At the PBEsol ΔSCF on r2SCAN+rVV10 geometries level, a Cl atom (bonded to Si, and to Hf of the surface) of intact adsorbed SiMe3Cl on bare monoclinic-phase HfO₂ (-111) substrate (coverage 0.76 per nm²) (remark: not checked against measurements; at best metastable, as a reacted form is lower) shows a Cl 2p3/2 binding energy shift relative to Cl bonded to Si in gas-phase trimethylchlorosilane of 0.04 eV.

According to r2SCAN ΔSCF on r2SCAN+rVV10 geometries, a Cl atom (bonded to 3 Mo of the surface; one of 2 alike) of the adsorbed product of the step SiH2Cl* → SiH2* + Cl* (earlier: SiH2Cl2 dissociates at its bond to Cl) on clean Mo(110) surface (coverage 0.89 per nm²) (remark: its lab check passed, but had no case like this; the product may have lower forms) has a Cl 2p3/2 BE (vs. E_F, one-point calibration to experiment) of 199.36 eV.

At the harmonic transition-state theory on optB88-vdW//rev-vdW-DF2 level, acac(ads) + N₂H₄(ads) → Hacac(ads) + NH₂NH(ads) on Ru(0001) (Hacac: acetylacetone (enol), acac: acetylacetonate) (remark: the same calculation in rev-vdW-DF2 missed its lab check on barriers; close to its periodic image, so may depend on the cell's size; a lower minimum lies just before the saddle) shows a log10 of the forward rate constant in site⁻¹ s⁻¹ at 200 °C and unit coverages of 12.0, a log10 of the forward rate constant in site⁻¹ s⁻¹ at 300 °C and unit coverages of 12.0 and a log10 of the forward rate constant in site⁻¹ s⁻¹ at 400 °C and unit coverages of 12.0.

According to rev-vdW-DF2, the reaction cyclo[CCHCHCHCH]* → CHCHCHCCH* on Si-terminated MnP-type RhSi(011) (axes b < a < c) (remark: not checked against measurements) has a reaction energy relative to isolated adsorbed species, without coadsorbate interactions of 0.63 eV.

According to rev-vdW-DF2, the band of the symmetric Ru-C stretch of CH bonded to two C and Ru (one mode per cell) at the reacting site after the step O-H* + Ru(EtCp)(dmpd) → O-Ru(EtCp)* + Hdmpd (dmpd = 2,4-dimethylpentadienyl) on α-cristobalite SiO₂(101) surface with 4.9 single silanol groups per nm² (1.6 nm² cell) (remark: such values missed their lab check in r2SCAN+rVV10; the product may have lower forms; less sure, as it couples to atoms that were held) has a harmonic normal-mode frequency of 435 cm-1.

According to HISS, N on O's site in InGaZnO4 (space group P2/m) (with its cations ordered, on the O site with 3 In + 1 Zn neighbours at a mean 2.12 Å, net spin 1 μB at charge +4 and 2 μB at charge +3, in a metastable form at charge +3) (remark: it has rearranged away from the named sites; one charge is never the lowest (negative U); an unsure charge correction; such values missed their lab check) has an E(q = +4, R_eq of q = +3) − E(q = +4, R_eq of q = +4) of 1.21 eV, a Huang–Rhys S of the final charge state +4 after a vertical transition at the geometry of charge state +3 of 49, an accepting-mode phonon energy ħΩ for charge state +4, along the +4/+3 configuration coordinate of 21 meV, an accepting-mode phonon energy ħΩ for charge state +3, along the +4/+3 configuration coordinate of 20 meV and a PL FWHM (0 K, hole capture, initial charge +3) of 0.47 eV.

At the rev-vdW-DF2//r2SCAN+rVV10 level, the reaction Ge2H6(g) → GeH3* + GeH3* (dissociative adsorption; the two halves go to facing atoms of two dimer rows) at whichever two nearby dimer atoms give the lowest path (bare Si and bare Si) on clean Si(001)-2×1, calculated in a cell of four dimers (1.18 nm² cell) (remark: r2SCAN+rVV10 missed its lab check on barriers; a spin crossing wasn't calculated; a state with two lone dangling bonds may have a lower, spin-polarized form) shows an activation energy from the adsorbed state of 0.58 eV, a ΔE‡ measured from the infinitely separated reactants of -0.09 eV and an overall activation energy, largest rise from any state to a later one of 0.58 eV.

At the transition-state theory on rev-vdW-DF2 level, Co/TiN(111) (Ti-terminated, clean), single adatom (remark: the same calculation in r2SCAN+rVV10 missed its lab check on barriers; the program warned about an electronic state; functionals disagree on its spin) shows a jump rate per path along the easiest diffusion direction at 25 °C of 4.3e+09 s⁻¹, a jump rate per path along the easiest diffusion direction at 100 °C of 1.5e+10 s⁻¹ and a jump rate per path along the easiest diffusion direction at 250 °C of 6.2e+10 s⁻¹.

At the ωB97M-V//ωB97X-D3(BJ) level, the gas-phase reaction e + AlH₂Cl → AlHCl + H⁺ + 2e (remark: not checked against measurements) shows a 0 K thermochemical limit for the reaction of 17.06 eV.

At the rev-vdW-DF2 level, the reaction CH3NH2* → CH3* + NH2* on Si/Ti-terminated C54-TiSi2(131) (axes a < b < c) shows a d(C–N) at the transition state for the bond being cleaved of 2.02 Å, an imaginary frequency of the transition state (magnitude, rigid slab) of 495 cm-1, a net Bader charge of the adsorbate at the transition state of -0.37 e and a ZPE(TS) − ZPE(reactant state) of -0.16 eV.

According to r²SCAN, an In atom (bonded to 6 O; 3.75 Å from the defect) at an O vacancy holding two H (charge +2; as one H on metal and a hydroxyl; the missing O was bonded to 2 In, 1 Ga and 1 Zn; nearest metals In at 2.1 Å, Zn at 2.2 Å, In at 2.2 Å, Ga at 2.4 Å and Ga at 3.7 Å) in amorphous oxide with a metal composition of In:Ga:Zn = 10:1:1 (remark: such values missed their lab check, which had only other elements; a learned potential made the glass) has an indium-115 quadrupolar coupling C_Q of 239 MHz and an asymmetry η_Q of the quadrupole coupling tensor of 0.76.

At the HSE level, a pair made of fluorine substituting for oxygen and a tin-site vacancy in cassiterite (tin(IV) oxide) (in its lowest form at each charge) (remark: the supercell may bias an open shell's anisotropy; not checked against measurements) shows an ε(-2/-3) − E_VBM at ΔV/V = -1.5% (hydrostatic) of 2.161 eV, an ε(-2/-3) − E_VBM at ΔV/V = +1.5% (hydrostatic) of 2.117 eV, a CTL (-2/-3) referenced to the valence band edge, -2% in-plane biaxial strain on (001) of 2.154 eV, a CTL (-2/-3) referenced to the valence band edge, +2% in-plane biaxial strain on (001) of 2.133 eV, an ε(-2/-3) − E_VBM for the lowest-energy orientation under [100] uniaxial stress at -1% strain of 2.153 eV and an ε(-2/-3) − E_VBM for the lowest-energy orientation under [100] uniaxial stress at +1% strain of 2.148 eV.